Calculated properties

Task: estimate the r²SCAN + T-matrix and Boltzmann transport result for a Fe$_{\mathrm{i}}$ center in alpha-aluminum oxide (defect charge +3, spin moment 1 μ$_{B}$, n$_{def}$ = 1×10²⁰ cm⁻³, scattering by free carriers excluded, direction-averaged) (remark: this method missed its lab check on dopants that give free carriers; the defect's scattering is probably a little low; leaves out scattering by the defect's spin or reorientation).
Answer: phonon thermal conductivity degradation (T = 300 K) 28 % and defect contribution to the thermal resistivity at 300 K 9.8 m K/kW

Q: What does r²SCAN + T-matrix and Boltzmann transport give for a Na$_{\mathrm{i}}$ center in magnesia (MgO) (charge +1, defect conc. 1E20 cm-3, w/o free-carrier scattering) (remark: this method missed its lab check on dopants that give free carriers; the defect's scattering is probably a little low; may not be converged in the phonon mesh)?
A: The phonon thermal conductivity degradation (T = 300 K) is 36 % and the defect contribution to the thermal resistivity at 300 K is 10 m K/kW.